rhombohedral Zr2MnCoSe2 (R3m, No. 160) / GGA-PBE / volume 17 Å³/atom
cubic YAl2 (Fd-3m, No. 227), biaxially strained by -0.5% in the (001) plane / GGA-PBE / volume 20 Å³/atom
Cd5ZnTe6 (R3) / Stillinger-Weber (force field) / volume 33 Å³/atom
trigonal SnPb5C4Ge2 (P3m1, No. 156), pressure: 1 GPa / MACE-MPA-0 (machine-learned potential) / volume 22 Å³/atom
monoclinic ordered ZrS1.25Se0.75 (Cm, No. 8) / GGA-PBEsol / volume 24 Å³/atom
Ga4PAs2Sb (Pm) / GGA-PBE / volume 25 Å³/atom
trigonal Sn6C5Ge (P3m1, No. 156) / PET-OMat-S (machine-learned potential) / volume 18 Å³/atom
tetragonal LaYCu2Sb4 (P4mm, No. 99), ε_[100] = +2.4%, uniaxial / DFT-LDA / volume 23 Å³/atom